Computed values

Q: What does DFT-PBEsol give for NiAl (CsCl prototype), Σ3 (112)[1-10] symmetric tilt grain boundary, Zr on Al site (solute concentration at the boundary of 1 atom/0.80 nm²) (remark: not checked against measurements)?
A: The segregation energy at the most stable site, relative to a substitutional site in bulk NiAl (negative = favorable segregation) is -0.14 eV.

Q: What does rev-vdW-DF2 give for Si substituting for Al at the coincidence interface of NiAl(110) with two sheets of graphene (one solute per 1.04 nm² of interface, 9:20 surface-cell match, rotation angle 30°, graphene under 0.8% and -1.2% in-plane strain) (remark: not checked against measurements; an idealized interface, with no sites tried inside the graphene)?
A: The segregation energy at the most stable site, relative to a substitutional site in bulk NiAl (negative = favorable segregation) is -0.27 eV.

Q: What does DFT-r2SCAN give for Cl substituting for Al at the metastable form of the coincidence interface of NiAl(110) with N-terminated wurtzite AlN(000-1) (substitutional at the Al site under greatest compression, 0.93 nm² per solute, 8:11 supercell matching, rotation 12.4°, in-plane strain in AlN of 3.7% and -2.7%) (remark: not checked against measurements; an idealized interface, with no sites tried inside the AlN; the clean interface may be only metastable; the solute relaxes over 1 Å off that site)?
A: The ΔE_seg from a substitutional site in bulk NiAl (negative = attractive) is -1.99 eV.

Q: What does RPBE give for S replacing Al at the coincidence heterointerface of NiAl(110) and the Si-terminated (111) face of 3C-SiC (Γ = 1/1.16 atoms/nm², 10:14 interface supercell, twisted by 10.9°, SiC lattice strained 1.4% and -0.6%) (remark: not checked against measurements; an idealized interface, with no sites tried inside the SiC)?
A: The segregation energy at the most stable site, relative to a substitutional site in bulk NiAl (negative = favorable segregation) is -1.72 eV.

Task: estimate the DFT-r2SCAN result for Cu_Al at the NiAl(110)/α-quartz SiO2(0001) coincidence interface with O-terminated SiO2 (Al-site substitutional solute 1.4 Å off the interface plane, 1 solute per 1.74 nm², 15:8 surface-cell ratio, 30° in-plane rotation, SiO2 under 2.9% and 0.8% strain) (remark: not checked against measurements; an idealized interface, with no sites tried inside the SiO2; the partner has distorted).
Answer: ΔE_seg from a substitutional site in bulk NiAl (negative = attractive) -0.16 eV

Q: What does DFT-PBEsol give for Al substituting for Ni at the coincidence interface of NiAl(110) with bcc Ta(110) (1 antisite per 0.70 nm², 2:3 surface-cell coincidence, twist 0°, Ta strain 0.1% and 0.1%) (remark: not checked against measurements; an idealized interface, with no sites tried inside the Ta)?
A: The segregation energy at the most stable site, relative to a substitutional site in bulk NiAl (negative = favorable segregation) is -0.51 eV.

Task: estimate the DFT-PBEsol result for Si substituting for Al at the coincidence interface of NiAl(110) with Ta-terminated WC-type TaN(0001) (one solute atom per 1.51 nm², matched at 13:20 surface cells, rotated by 16.1°, TaN strained by 1.5% and -0.6%) (remark: not checked against measurements; an idealized interface, with no sites tried inside the TaN).
Answer: segregation energy at the most stable site, relative to a substitutional site in bulk NiAl (negative = favorable segregation) -0.73 eV